PBE+D3(BJ) run on TaNbW₂S₄Se₄ [P6̄m2], +1.6% (0001) biaxial strain, out-of-plane dimension fixed finished: mean distance to the nearest neighbour = 2.512 Å, shortest distance from Se to its first shell of neighbours = 2.546 Å, longest distance from Se to its first shell of neighbours = 2.547 Å
LDA run on ordered Sc₀.₅In₀.₅N [P4/mmm], uniaxially strained by -1% along [110] finished: volume = 11.6 Å³/atom
PET-OMAD-S (machine-learned potential) run on CuAu-ordered Al₀.₅Ga₀.₅N [P4̄m2] (remark: without LO-TO splitting) finished: highest zone-center phonon = 678 cm-1
revTPSS run on wurtzite CdS [P63mc] finished: lowest optical phonon at the zone centre (negative if imaginary) = 41.00 cm⁻¹